{"formula": "Fe2 Ga2 S5", "case": "Fe-site In in a sheet, 1 in 8", "xc": "PBEsol", "remark": "not the ground state; doubtful", "work function Φ [eV]": 4.09}
{"formula": "ScNbSi", "sg": "I4/mmm", "case": "(100) surface, 3.8 Å film", "xc": "HISS", "work function Φ [eV]": 3.43}
{"formula": "(100) Nb1 Pd2 surface", "sg": "I4/mmm, No. 139", "case": "8.4 Å film", "xc": "mBEEF", "work function Φ [eV]": 4.33}
{"formula": "CaNi2Ga", "sg": "P63/mmc", "case": "(10-10) surface, 7.1 Å film", "xc": "r2SCAN", "work function Φ [eV]": 3.41}